{"formula": "InGaC3N6", "sg": "R3c", "xc": "r2SCAN", "average high-frequency dielectric constant": 4.020, "polarization-averaged long-wavelength refractive index": 2.005, "refractive index difference n_e − n_o": 0.625}
{"formula": "NbSnS₃Se", "sg": "P3m1, #156", "xc": "rev-vdW-DF2", "DOS within ~0.4 eV of E_F [states/eV per atom]": 0.407}